Simulation summary

Mn3O5Y (space group P63/mmc)
functional: r2SCAN
D_calc: 4.80 g/cm3
E_hull (compound itself excluded from the hull): 25 meV/atom
energy of cohesion: 5.62 eV atom⁻¹

B2CLiN (space group Pnma)
functional: r2SCAN
D_calc: 2.83 g/cm3
E_hull (compound itself excluded from the hull): 439 meV/atom
energy of cohesion: 5.65 eV atom⁻¹

Fe2PdSn (space group I4/mmm)
functional: r2SCAN
D_calc: 9.32 g/cm3
E_hull (compound itself excluded from the hull): 201 meV/atom
energy of cohesion: 4.22 eV atom⁻¹
density of states at the Fermi level: 0.51 per eV per atom

C2HfTa (space group R-3m)
functional: r2SCAN
D_calc: 13.58 g/cm3
E_hull (compound itself excluded from the hull): -15 meV/atom
energy of cohesion: 8.32 eV atom⁻¹
density of states at the Fermi level: 0.27 per eV per atom
experiment: Ta0.5Hf0.5C (alloy, rock salt, Fm-3m): density = 13.6 g/cm³ (X-ray diffraction)